Calculated properties

According to GGA-PBE, δ′-dititanium nitride (001) (I41/amd) (t_film = 4.4 Å) has a mean distance to the nearest neighbour of 2.097 Å, a distance between the film's outermost nuclei of 2.547 Å and a shortest distance between two atoms of 2.093 Å.